Computed values

[r²SCAN] HfTi3Ga2Si4 in Cm: average bond length from Hf to its 8 closest atoms = 2.749 angstrom, average bond length from Ti to its 8 closest atoms = 2.717 angstrom
[MACE-MPA-0 (machine-learned potential)] Hf3FeCo2 in P-3m1, neutral iron vacancy (VFe), 36-atom cell, chemical potentials of the pure elements: energy of formation = 1.14 eV